Calculated properties

## Pt2Sn in P4/mmm
r2SCAN+rVV10 results
atomic volume: 16.8 Å³/atom

## La2Hf2O7 in P2_1
DFT (r2SCAN) results
formation energy per atom: -3.81 eV/atom